1. LaOsSi3 in I4mm, on the lattice of LaFeSi3: DFT-PBEsol DOS within ~0.2 eV of E$_F$ 0.353 states/eV per atom
2. TaRh$_2$ in Cmmm, +1.6% (001) biaxial strain, out-of-plane dimension fixed: DFT-PBEsol lowest Γ-point phonon frequency excluding acoustic modes (imaginary reported as negative) 83.68 cm-1
3. SrMnRhAs$_2$ in F222: WC calculated band gap E$_g$ 0.0 eV
4. Y3Lu5O4 in C2: r2SCAN+D3(BJ)-ATM atomic volume 19 A^3/atom
5. BaCaCuAg in Amm2, using the BaCaAuAg cell parameters: DFT-PBEsol electron-phonon resistivity at 300 K 26 μΩ cm
6. Ti$_3$CoRh$_2$ in P4/mmm: DFT-PBEsol (remark: doubtful) spin polarization ratio near the Fermi energy 3.78 %
7. PtS in P4$_2$/m, +1.5% (001) biaxial strain, out-of-plane dimension fixed: DFT-PBEsol lowest Γ-point phonon frequency excluding acoustic modes (imaginary reported as negative) 67.95 cm-1
8. Pb$_2$AlNbO$_6$ in Fm$\bar{3}$m: MACE-MPA-0 (machine-learned potential) lowest Γ-point phonon frequency excluding acoustic modes (imaginary reported as negative) -50.40 cm-1
9. Mg$_2$Hg$_4$Se$_5$Te in P3m1: DFT-PBEsol E$_{form}$ -0.5 eV/atom
10. MoRh$_3$Al$_2$ in P4/mmm: hybrid DFT (HSE06) atomic volume 13 A^3/atom
11. MgZnC$_4$N$_4$S$_4$ in I$\bar{4}$: r2SCAN0 calculated E$_g$ (direct) 6.504 eV
12. ZrSn$_2$Se$_6$ in R$\bar{3}$: DFT (LDA) E$_{form}$ -0.6 eV/atom